SrGa2As2 (space group P63/mmc) by optB88-vdW (remark: doubtful: the k-points may have missed a band edge, or a crossing of bands) -> theoretical energy gap 0.31 eV
Rb₃KCa₂Pb₂ (space group Pm), under biaxial strain of +1.5% in the (100) plane by rev-vdW-DF2 -> theoretical energy gap 0.00 eV
V₅S₄ (space group I4/m), under biaxial strain of +1.2% in the (100) plane by MACE-MPA-0 (machine-learned potential) -> elastic strain energy 2.212 meV atom⁻¹, mean biaxial stress (tension positive) 2.071 GPa
MgVCo₄Ga₂ (space group P4/mmm) by MACE-MPA-0 (machine-learned potential) -> elastic constant C44 118.1 GPa, Voigt-Reuss-Hill Poisson ratio ν_VRH 0.303, polycrystalline P-wave velocity 5.884 km/s, transverse sound velocity vt of the polycrystalline aggregate 3.127 km/s, ΘD (elastic) 451.7 K
C₃₀H₃₂N₂O₂ (space group P-1), at a pressure of 2 GPa by DFT-LDA -> theoretical min. direct gap 0.788 eV
NbCo₂Pt (space group P4/mmm) by r2SCAN meta-GGA -> N(E) within ~0.2 eV of EF 0.324 states/eV per atom, mean magnitude of the group velocity on the Fermi surface 3.692 10⁵ m/s, spin polarisation of the electronic states near the Fermi level -45.50 %, Hill-averaged shear modulus GH 139.1 GPa, isotropic Young's modulus in the Voigt–Reuss–Hill (VRH) scheme 350.9 GPa, elastic constant C11 401.7 GPa
Fe₃GaAl₂ (space group P4/mmm) by PBEsol+SOC (remark: doubtful) -> net magnetization 0.34 μ_B/atom
Nb₂Rh₂TlSb (space group I-42d) by r2SCAN meta-GGA -> elastic constant C13 125.5 GPa, elastic constant C33 247.1 GPa, elastic constant C44 63.64 GPa, Voigt-Reuss-Hill Poisson ratio ν_VRH 0.333, polycrystalline P-wave velocity 4.971 km/s, transverse sound velocity vt of the polycrystalline aggregate 2.490 km/s
ordered In₀.₅Ga₀.₅As (space group Cmmm) by r2SCAN+D3(BJ) -> N(E) within ~0.2 eV of EF 0.486 states/eV per atom
C₁₄H₁₂CoN₂O₁₀ (space group P-1) by SCAN (remark: doubtful: the run may have ended in a false, metastable or unconverged electronic or spin state) -> net magnetization 0.03 μ_B/atom
K₄Ta₃NbO₁₂ (space group Im-3m) by DFT (PBEsol) -> theoretical min. direct gap 2.014 eV
MnAu₅Al (space group P4/mmm) by DFT (PBEsol) -> formation energy per atom -0.12 eV/atom
WTiTe₄ (space group Cm) by r2SCAN+SOC (remark: doubtful: it includes the strain energy of another functional's geometry) -> formation energy per atom -0.33 eV/atom
Eu2Rh2Al8SiGe3 (space group I4mm), at 8 GPa by MACE-MPA-0 (machine-learned potential) -> cell volume per atom 17.2 Å^3/atom
Al₂PN (space group Amm2) by DFT-LDA (remark: doubtful: it relaxed to a cell whose proportions differ from the given one's by over 8%) -> theoretical energy gap 0.00 eV
Mo2Co (space group I4/mcm) by EAM (force field) -> cell volume per atom 14.3 Å^3/atom
COSe (space group R3m), using the COS cell parameters by HSE06+D3 -> incompressibility 9 GPa
Ba₃ZnSe₄ (space group R-3c), +0.8% [0001] uniaxial strain by HSE06 hybrid DFT -> theoretical min. direct gap 2.769 eV, optical transition energy (median) 6.513 eV
HfRh (space group Pmma) by r2SCAN meta-GGA -> N(E) within ~0.4 eV of EF 0.752 states/eV per atom
Ti₃TaAl₂C₂ (space group P-3m1) by DFT (PBEsol) -> formation energy per atom -0.72 eV/atom
ordered Mg₀.₅Cd₀.₅S (space group Cm) by DFT (PBEsol) -> cell volume per atom 23.6 Å^3/atom
Tl₂Co₂Ga₂O₉ (space group Pbam) by r2SCAN meta-GGA -> highest spin moment of any atom 0.060 μB
Cd3Hg2ZnTe6 (space group P3m1) by Stillinger-Weber (force field) -> minimum optical phonon frequency ω_min at the Γ point (imaginary modes negative) 21.32 cm⁻¹
PdPtBi₂O₈ (space group P2/m) by PBEsol+DMFT -> maximum dynamically screened moment of a d shell in the paramagnetic state 0.220 μB, maximum short-time (τ = 0) d-shell moment 1.146 μB, quasiparticle mass renormalisation 1.119
Mg₂VTaN₄ (space group P2/m) by r2SCAN meta-GGA -> N(E) within ~0.4 eV of EF 0.279 states/eV per atom, highest spin moment of any atom 1.394 μB
Fe₄PtPd (space group F-43m), ferromagnetic alignment by r2SCAN meta-GGA -> net magnetization 1.95 μ_B/atom
Ba2CuNi3P8 (space group P-4m2) by r2SCAN meta-GGA -> formation energy per atom -0.71 eV/atom
Cs₂MnF₆ (space group P-3m1), under biaxial strain of -2% in the (0001) plane by DFT (PBEsol) -> net magnetization 0.33 μ_B/atom
Hf₂NbVN₄ (space group P-1), P-1 chemical order, 80% hetero-pairs by HSE06 hybrid DFT (remark: doubtful: it includes the strain energy of another functional's geometry) -> formation energy per atom -1.46 eV/atom
Ge₄SSe₂Te (space group Pm) by DFT-LDA (remark: doubtful: it includes the strain energy of another functional's geometry) -> formation energy per atom -0.17 eV/atom
C₄H₂₁NO₆ (space group P2₁/m) by TASK (remark: doubtful) -> harmonic mean of the directional hole effective masses 6.288 m_0
PdAu₆Sn (space group I4/mmm), using the PdAu₆Ga cell parameters by PET-OMat-S (machine-learned potential) -> incompressibility 161 GPa